Calculated properties

C₄Te₆ (#14) (at 4 GPa) was studied in HSE06+D3(BJ), where its volume equals 21.5 Å³ per atom.
Within DFT-r2SCAN, SrMoW5S8 (P1) (at 10 GPa) is found to have a density of states within about 0.4 eV of the Fermi level of 0.448 states/eV per atom.
Rh₃Ni₃Ru₂Al₈ (#99) was studied in DFT-HSE06 (remark: doubtful: it includes the strain energy of another functional's geometry), where its energy relative to the P4/mmm order with 50% unlike pairs equals -7.144 meV/atom.
KAg2AsO4 (I222) was studied in rMS-RPBEl, where its formation energy equals -0.88 eV per atom.
YNaGe₂S₄ (#10) was studied in SCAN+rVV10, where its hole mass (harmonic mean over directions) equals 0.481 m_e.
Co₇Pb (#139) was studied in DFT-r2SCAN (remark: doubtful), where its lowest optical phonon at the zone centre (negative if imaginary) equals 40.61 cm⁻¹.
Cu₃NS₄ (#121) was studied in DFT-r2SCAN, where its volume equals 15.6 Å³ per atom.
In₃AlP₂Sb₂ (#8) was studied in DFT-PBEsol (remark: doubtful), where its hole mass (harmonic mean over directions) equals 0.096 m_e.
Hf₅TaSiC₃ (#156) was studied in DFT (LDA), where its formation energy equals -0.56 eV per atom.
cubic Ba₂BiTaO₆ (#225) was studied in DFT-PBEsol, where its hole mass (harmonic mean over directions) equals 0.354 m_e.
Pb₃CdSSe₃ (#8) was studied in DFT-HSE06, where its formation energy equals -0.59 eV per atom.
Within DFT-r2SCAN, Zr₈NiPtGa₂ (#89) is found to have a density of states within about 0.4 eV of the Fermi level of 1.137 states/eV per atom, a shear modulus (Hill average) of 22.40 GPa, a Young's modulus (Hill average) of 63.31 GPa, an elastic constant C11 of 174.0 GPa, an elastic constant C12 of 113.2 GPa and an elastic constant C13 of 87.71 GPa.